First-principles data

| formula | symmetry | case | theory | remark | result |
|---|---|---|---|---|---|
| HfRh2Ga | P4/mmm, #123 | point defect Hf_Rh^×, 32-atom cell | HSE12s | - | density of states within about 0.4 eV of the Fermi level 0.342 states/eV per atom |
| BaSrPt8B2 | P6/mmm, #191 | - | HISS | - | density of states within about 0.4 eV of the Fermi level 0.314 states/eV per atom |
| SrIn6Ga2 | P4/mmm, #123 | point defect Zn_Ga, 1 in 8 | DFT-PBEsol | - | density of states within about 0.4 eV of the Fermi level 0.433 states/eV per atom |
| 2H-niobium disulfide | P63/mmc, #194 | point defect Sc_Nb, 12.5% Sc | DFT (LDA) | doubtful: the cells may differ in a second way, such as a distortion that only some of them made, so their differences needn't come from the stated change | density of states within about 0.4 eV of the Fermi level 0.609 states/eV per atom |
| Ir8Pt | I4/mmm, #139 | point defect O_i^×, 27-atom cell | vdW-DF2 | - | density of states within about 0.4 eV of the Fermi level 1.013 states/eV per atom |
| 211 MAX phase Ta2AlC | - | point defect Sc_Ta, 1 in 16 | r2SCAN+rVV10 | - | density of states within about 0.4 eV of the Fermi level 0.279 states/eV per atom |
| Hf2Ni2Si3 | P21/m, #11 | - | rVV10 | - | density of states within about 0.4 eV of the Fermi level 0.416 states/eV per atom |
| Zr3Ti4As4 | Immm, #71 | - | DFT-r2SCAN | - | density of states within about 0.4 eV of the Fermi level 0.606 states/eV per atom |
| ZrIrPt2 | P4/mmm, #123 | point defect Hf_Zr, 1 in 8 | DFT-HSE06 | - | density of states within about 0.4 eV of the Fermi level 0.438 states/eV per atom |
| CaPd6As4 | P-6m2, #187 | point defect V_Pd^× (11-fold site), 33-atom cell | DFT-r2SCAN | - | density of states within about 0.4 eV of the Fermi level 0.498 states/eV per atom |
| MnIrCoAl | F-43m, #216 | - | DFT-PBEsol | - | density of states within about 0.4 eV of the Fermi level 0.598 states/eV per atom; spin polarisation near the Fermi level 79.85 %; largest spin moment on one atom 2.895 μB |
| AuGeAs2 | I-42d, #122 | - | DFT-PBEsol | - | density of states within about 0.4 eV of the Fermi level 0.411 states/eV per atom |